DFT results

According to DFT (PBE), Ir2Co3Ni (space group C2/m) (+1.2% uniaxial strain along [001]) has a magnetic moment of 0.98 μB per atom. According to DFT (PBE), Ba2Ti2Co2As4O (space group I4/mmm) (+2.4% biaxial strain in the (001) plane, other dimensions held) has a magnetic moment of 0.13 μB per atom.